Calculated properties

At the optB88-vdW level, trigonal Mo₆N (P3̄1m, #162) shows a formation energy of -0.01 eV per atom.